Computed values

Formula & Symmetry & Functional & Average volume per atom [Å^3/atom] \\
\hline
Sc$_{2}$PbTe$_{4}$ & Pnma & PET-OMAD-S (machine-learned potential) & 29 \\